DFT results

Within rev-vdW-DF2, CH2CC(ads) on CN-precovered Ru(0001) with a CN areal density of 3.9 × 10^14 cm⁻² (1.02 nm² cell) (remark: the layer rearranges into a higher form than its reference, and a lower one may exist) is found to have a shortest C-Ru distance (adsorbate C, surface Ru) of 2.00 Å, a maximum C–C bond distance in the adsorbate of 1.41 Å and a longest carbon-hydrogen bond length in the adsorbate of 1.10 Å.